Compound  Space group  Case  experimental value  Functional  Remark  Result
As4Si3  P31c  -3.6% (0001) biaxial strain, out-of-plane dimension fixed  -  PET-MAD-S 1.6+D3(BJ) (machine-learned potential)  -  wavenumber of the lowest-lying optical phonon at the Brillouin zone centre (negative if imaginary) 58.99 cm^-1
sodium tungsten oxide (Na2WO4)  Cmcm  -  -  r²SCAN  -  wavenumber of the lowest-lying optical phonon at the Brillouin zone centre (negative if imaginary) 29.80 cm^-1
epsilon-FeSi  P213  -  -  PET-MAD-S 1.6 (machine-learned potential)  -  wavenumber of the lowest-lying optical phonon at the Brillouin zone centre (negative if imaginary) 207.1 cm^-1
strontium cadmium arsenide (SrCd2As2)  P-3m1  -  -  r²SCAN  -  wavenumber of the lowest-lying optical phonon at the Brillouin zone centre (negative if imaginary) 61.57 cm^-1
CCl2Sc2  P-3m1  in the unit cell of Ti2CCl2  -  rVV10  -  wavenumber of the lowest-lying optical phonon at the Brillouin zone centre (negative if imaginary) 141.8 cm^-1
ordered InSe0.5S0.5  R3m  -  -  SevenNet-0+D3(BJ) (machine-learned potential)  -  wavenumber of the lowest-lying optical phonon at the Brillouin zone centre (negative if imaginary) 33.58 cm^-1
AlB2-type MgB2  P6/mmm  -  -  GGA-PBEsol  -  wavenumber of the lowest-lying optical phonon at the Brillouin zone centre (negative if imaginary) 344.0 cm^-1
B3 AlP  -  biaxial ε_∥ = -1%, (110) plane  unstrained AlP (F-43m): electronic permittivity 7.56; unstrained AlP (zincblende, F-43m): refractive index 3 (298 K)  GGA-PBEsol  -  wavenumber of the lowest-lying optical phonon at the Brillouin zone centre (negative if imaginary) 439.6 cm^-1; one-third of the trace of the high-frequency dielectric tensor 8.310; n_∞ (orientational average) 2.883
HfZr3O8  Immm  -  -  PET-OMat-S (machine-learned potential)  -  wavenumber of the lowest-lying optical phonon at the Brillouin zone centre (negative if imaginary) 47.93 cm^-1
GeN4Si2  R3m  -  -  GGA-PBE  -  wavenumber of the lowest-lying optical phonon at the Brillouin zone centre (negative if imaginary) 213.7 cm^-1; one-third of the trace of the high-frequency dielectric tensor 5.827
ordered Mg0.25Zn0.75O  I-42m  -  -  GGA-PBE  -  wavenumber of the lowest-lying optical phonon at the Brillouin zone centre (negative if imaginary) 134.7 cm^-1
CdHgSTe  P3m1  -  -  SevenNet-l3i5 (machine-learned potential)  -  wavenumber of the lowest-lying optical phonon at the Brillouin zone centre (negative if imaginary) 24.60 cm^-1
cubic O3SrTi  Pm-3m  +1% axial strain in the [111] direction  -  rev-vdW-DF2  doubtful  wavenumber of the lowest-lying optical phonon at the Brillouin zone centre (negative if imaginary) -134.9 cm^-1
BLiO4Si  I-4  -  -  GGA-PBEsol  -  wavenumber of the lowest-lying optical phonon at the Brillouin zone centre (negative if imaginary) 259.7 cm^-1; one-third of the trace of the high-frequency dielectric tensor 2.752; n_∞ (orientational average) 1.659; refractive index difference n_e − n_o 0.012
cesium palladium bromide (Cs2PdBr4)  P4/mmm  -  -  GGA-PBEsol  -  wavenumber of the lowest-lying optical phonon at the Brillouin zone centre (negative if imaginary) 51.47 cm^-1; one-third of the trace of the high-frequency dielectric tensor 3.003; n_∞ (orientational average) 1.733
GeS  -  two-dimensional crystal, under an in-plane biaxial strain of +3%  -  GGA-PBE  -  wavenumber of the lowest-lying optical phonon at the Brillouin zone centre (negative if imaginary) 90.68 cm^-1